* TiO2-II (Pbcn), (100) surface, 9.1 Å film: PBEsol ionization potential (IP) 7.8 eV [expt.: TiO2 (phase not stated): ionisation energy = 7.3 eV]
* GaAlNP (R3m): PBE (remark: doubtful: it includes the strain energy of another functional's geometry) formation energy from the elements -0.2 eV atom⁻¹
* K2MgMnF6 (C2/m), (110) surface, 6.2 Å film: LDA maximum spin magnetic moment on a single atom 4.838 μ_B
* LuS (P63/mmc), (10-10) surface, 9.4 Å film: PBEsol electron work function 3.7 eV
* TaW2Mo2 (I4/mmm), (110) surface, 6.8 Å film: PBE density of states N(E) averaged over approximately E_F ± 0.2 eV 1.000 states/eV per atom
* In4Sb2AsP (P-42m): PET-OMat-S (machine-learned potential) Voigt–Reuss–Hill shear modulus 21.94 GPa, E_Hill 56.19 GPa, maximum zone-centre vibrational frequency of the computational cell 261.5 cm-1, E_mix (ref. In4Sb3As and In4AsP3, both P-43m) 22.95 meV per atom, Poisson's ratio (Voigt–Reuss–Hill average) 0.280, calculated Vickers hardness (empirical relation) 3.313 GPa
* B20 MnSi (P213), (001) surface, 6.7 Å film: PBEsol net spin moment 0.9 Bohr magnetons per atom
* ordered In0.5Ga0.5N (P3m1): LDA computed HOMO-LUMO gap 0.165 eV